DFT results

[r2SCAN+rVV10] monoclinic Ba4AsN in P2/m: electrons outside the atoms per formula unit = 0.29
[r2SCAN] monoclinic Zr2AlSn in P21/m: mean Bader basin volume (Zr) = 17.6 Å³, mean Bader basin volume (Al) = 19.9 Å³, mean Bader basin volume (Sn) = 30.5 Å³
[HSE06] rhombohedral Li2WCl6 in R-3: computed band gap = 1.42 eV
[r2SCAN] tetragonal Ni6RhZn in P4/mmm: states at the Fermi level per eV per atom of its element (Ni 3d) = 0.72, states at the Fermi level per eV per atom of its element (Rh 4d) = 0.81, states at the Fermi level per eV per atom of its element (Zn 3d) = 0.009
[r2SCAN] triclinic Y3SbO7 in P-1: computed least direct gap with spin-orbit coupling = 4.08 eV
[r2SCAN] orthorhombic SrBiO2Cl in Cmcm: gap slope with pressure = 12.1 meV/GPa, computed gap slope with log volume = -0.50 eV, computed least direct gap slope with log volume = -2.02 eV, hydrostatic bulk modulus = 41.7 GPa
[r2SCAN] VMnRuRh in F-43m, 99Ru Mössbauer spectrum: isomer shift against Ru metal (Ru) = -0.11 mm/s, quadrupole coupling (Ru) = 0.00 mm/s
[r2SCAN+rVV10] triclinic C2H5CdN3O5S in P-1: bulk over shear modulus = 2.47, longitudinal sound speed = 3.78 km/s, transverse sound speed = 1.94 km/s, mean sound speed = 2.17 km/s, Debye temperature = 291 K, minimum lattice thermal conductivity = 0.86 W/(m K)